Y2SnTe (I41/amd) by r2SCAN+rVV10 -> (ρλ)_max (worst transport axis) 78.0 ×10⁻¹⁶ Ω m²
TcCl3 (R-3m) by r2SCAN+rVV10 -> separation of the two highest valence bands in the VBM spin channel 0.03 eV
Pt6SrNaB2 (P6/mmm) by DFT (r2SCAN) -> imaginary part of the interband dielectric function at 3 eV 10, imaginary part of the interband dielectric function at 5 eV 5.3
Ta5Ti2 (I4/mmm) by DFT (r2SCAN) -> formation energy from the elements 0.0 eV atom⁻¹
Zr2Ba2O5 (P4/mmm) by hybrid DFT (HSE06) -> computed bandgap 0.0 eV
Pb9Cl2O8F16 (R-3) by r2SCAN+rVV10 -> convex hull distance ΔE_hull 43 meV atom⁻¹, cohesive energy per atom 3.82 eV atom⁻¹, mass per unit volume 6.90 g/cm3, formation energy per atom including spin-orbit coupling -1.796 eV atom⁻¹
TbPmTl2Se4 (P2/m) by r2SCAN+rVV10 (remark: 4f levels left out) -> computed Eg^dir 1.42 eV, computed Eg (with SOC) 1.27 eV, computed direct band gap with SOC 1.38 eV
Hf3AuN2 (P6_3/mmc) by DFT (r2SCAN) -> partial DOS of Au 5d states at EF per eV and Au atom 0.16, partial DOS of Hf 5d states at EF per eV and Hf atom 0.81, partial DOS of N 2p states at EF per eV and N atom 0.19
GaK2I3 (Immm) by r2SCAN+rVV10 -> CBM effective mass 0.43 m₀
Zn2PtGe (P6_3/mmc) by DFT (r2SCAN) -> shear elastic modulus 28.2 GPa, elastic modulus 78.8 GPa, Poisson's ratio ν 0.40, mass per unit volume 10.4 g/cm3, bulk modulus B 130 GPa, universal anisotropy factor AU 4.1
Zn7Cu2Ca3 (R-3m) by DFT (r2SCAN) -> bulk modulus K 66 GPa
UCs2S2Cl4 (C2/m) by r2SCAN+rVV10 -> splitting of the top two valence bands 0.00 eV